Simulation summary

Within r2SCAN + T-matrix and Boltzmann transport, a Pd substitutional (Pd<sub>C</sub>) in diamond (C) (charge state +1, 1 unpaired electron, free-carrier scattering neglected, defect concentration 1 × 10²⁰ cm⁻³) (remark: this method missed its lab check on dopants that give free carriers; leaves out scattering by the defect's spin or reorientation; rough, as its spin state depends on the k-points) is found to have a LTC at 300 K with the defect modelled solely by its mass difference ΔM of 539 W m-1 K-1 and a lattice thermal conductivity κ<sub>L</sub> at 300 K including only the force-constant perturbation of the defect of 495 W m-1 K-1.
Si-site Er (Er<sub>Si</sub>) in 4H-SiC (polytype 4H, cubic (k) Si site, charge state -1, direction-averaged, carrier scattering of phonons omitted) was studied in HSE06 (partly with r2SCAN force constants) + T-matrix and Boltzmann transport (remark: the same calculation in r2SCAN missed its lab check on dopants that give free carriers; the defect's scattering is probably a little low; from a small supercell, whose images affect the defect strongly), where its lattice thermal conductivity at 300 K for a defect concentration of 1 × 10¹⁷ cm⁻³ equals 467 W m-1 K-1, its k<sub>L</sub> (300 K, defect conc. 1e18 cm⁻³) equals 436 W m-1 K-1, its κ<sub>lat</sub>(300 K) at a defect concentration of 1×10¹⁹ cm⁻³ equals 319 W m-1 K-1 and its phononic thermal conductivity at 300 K with 1 × 10²⁰ defects per cubic centimeter equals 136 W m-1 K-1.
Ge on Al's site in zinc-blende AlAs (F-43m) (charge +1, no free-carrier scattering, 1e20 defects/cm³) was studied in r2SCAN + T-matrix and Boltzmann transport (remark: this method missed its lab check on dopants that give free carriers; the defect's scattering is probably a little low), where its lattice thermal conductivity κ<sub>L</sub> at 300 K including only the force-constant perturbation of the defect equals 81.3 W m-1 K-1.
Cd on Al's site in wurtzite AlN (P63mc) (charge -1, no free-carrier scattering, 1e20 defects/cm³, averaged over directions) was studied in HSE06 (partly with r2SCAN force constants) + T-matrix and Boltzmann transport (remark: the same calculation in r2SCAN missed its lab check on dopants that give free carriers; the defect's scattering is probably a little low; from a small supercell, whose images affect the defect strongly), where its lattice thermal conductivity κ<sub>L</sub> at 300 K including only the force-constant perturbation of the defect equals 212 W m-1 K-1.
Within HSE06 (partly with r2SCAN force constants) + T-matrix and Boltzmann transport, P-site C (C<sub>P</sub>) in zincblende BP (net charge -1 per defect, number density 1 x 10^20/cm^3, scattering by free charge carriers excluded) (remark: the same calculation in r2SCAN missed its lab check on dopants that give free carriers; from a small supercell, whose images affect the defect strongly) is found to have a LTC at 300 K with the defect modelled solely by its mass difference ΔM of 407 W m-1 K-1 and a lattice thermal conductivity κ<sub>L</sub> at 300 K including only the force-constant perturbation of the defect of 471 W m-1 K-1.
Al-site Hf (Hf<sub>Al</sub>) in alpha-Al<sub>2</sub>O<sub>3</sub> (defect conc. 1E20/cm³, zero charge, 1 unpaired e⁻, directional avg.) was studied in r2SCAN + T-matrix and Boltzmann transport (remark: this method missed its lab check; leaves out scattering by the defect's spin or reorientation; may not be converged in the phonon mesh), where its lattice thermal conductivity at 300 K with a boundary scattering length of 20 nm equals 11.1 W m-1 K-1, its lattice thermal conductivity at 300 K with a boundary scattering length of 100 nm equals 16.6 W m-1 K-1 and its lattice thermal conductivity at 300 K with a boundary scattering length of 1000 nm equals 22.6 W m-1 K-1.
P-site S (S<sub>P</sub>) in InP (net charge +1 per defect, number density 1 x 10^20/cm^3, scattering by free charge carriers excluded) was studied in HSE06 (partly with r2SCAN force constants) + T-matrix and Boltzmann transport (remark: the same calculation in r2SCAN missed its lab check on dopants that give free carriers; the defect's scattering is probably a little low), where its lattice thermal conductivity κ<sub>L</sub> at 300 K including only the force-constant perturbation of the defect equals 50.4 W m-1 K-1.
Within PBEsol (partly with r2SCAN force constants) + T-matrix and Boltzmann transport, Sn-site Sb (Sb<sub>Sn</sub>) in rutile SnO<sub>2</sub> (defect charge +1, conc. 1E20 cm-3, w/o free-carrier scattering, directional avg.) (remark: the same calculation in r2SCAN missed its lab check on dopants that give free carriers) is found to have a LTC at 300 K with the defect modelled solely by its mass difference ΔM of 38.4 W m-1 K-1.
O-site As (As<sub>O</sub>) in β-Ga<sub>2</sub>O<sub>3</sub> (#12) (three-coordinate oxygen site bonded to two tetrahedral gallium atoms, defect charge +1, scattering by free carriers excluded, orientationally averaged) was studied in PBEsol (partly with r2SCAN force constants) + T-matrix and Boltzmann transport (remark: the same calculation in r2SCAN missed its lab check on dopants that give free carriers; the defect's scattering is probably a little low), where its lattice thermal conductivity at 300 K for a defect concentration of 1 × 10¹⁷ cm⁻³ equals 17.0 W m-1 K-1, its k<sub>L</sub> (300 K, defect conc. 1e18 cm⁻³) equals 16.9 W m-1 K-1, its κ<sub>lat</sub>(300 K) at a defect concentration of 1×10¹⁹ cm⁻³ equals 16.3 W m-1 K-1, its phononic thermal conductivity at 300 K with 1 × 10²⁰ defects per cubic centimeter equals 12.7 W m-1 K-1 and its phononic thermal conductivity at 300 K with 1 × 10²¹ defects per cubic centimetre equals 6.74 W m-1 K-1.
Ge-site O (O<sub>Ge</sub>) in zincblende GeSi (#216) (host modeled as ordered, neutral charge state, relaxed off-site geometry similar to O_i + neighboring vacancy, 1E20 defects/cc) was studied in HSE06 (partly with r2SCAN force constants) + T-matrix and Boltzmann transport (remark: the same calculation in r2SCAN missed its lab check; from a small supercell, whose images affect the defect strongly; the real, disordered material conducts heat much less well), where its lattice thermal conductivity at 300 K with a boundary scattering length of 20 nm equals 6.65 W m-1 K-1, its lattice thermal conductivity at 300 K with a boundary scattering length of 100 nm equals 11.6 W m-1 K-1 and its lattice thermal conductivity at 300 K with a boundary scattering length of 1000 nm equals 18.4 W m-1 K-1.
Within HSE06 (partly with r2SCAN force constants) + T-matrix and Boltzmann transport, interstitial Ni in BN (F-43m) (charge +2, 2 unpaired electrons, no free-carrier scattering, 1e20 defects/cm³) (remark: the same calculation in r2SCAN missed its lab check on dopants that give free carriers; the defect's scattering is probably a little low; leaves out scattering by the defect's spin or reorientation) is found to have a lattice thermal conductivity at 300 K with a boundary scattering length of 20 nm of 50.1 W m-1 K-1, a lattice thermal conductivity at 300 K with a boundary scattering length of 100 nm of 103 W m-1 K-1 and a lattice thermal conductivity at 300 K with a boundary scattering length of 1000 nm of 159 W m-1 K-1.